Simulation summary

beta-Si₃N₄, +1.6% biaxial strain in the (0001) plane by PBEsol => static dielectric constant 8.3; vs measured: unstrained Si3N4 (P63/m): static permittivity = 7.9 (ceramic, hot-pressed, at 10 GHz)
MgZnO₂ [R-3m] by PBEsol => static dielectric constant 16.2
SrBiO2I [Cmcm], -0.5% biaxial strain in the (010) plane by PBEsol => static dielectric constant 13.3
calcite-type InBO3 [R-3c], -1.5% biaxial strain in the (0001) plane by PBEsol => static dielectric constant 10.1